First-principles data

- monoclinic HfO<sub>2</sub> (space group P2<sub>1</sub>/c, #14), nearest-neighbor F<sub>O</sub>–Al<sub>Hf</sub> pair: HSE06 hybrid DFT (remark: the host may rearrange around Al_Hf–F_O(+2)) net spin moment (charge +2) 2 μB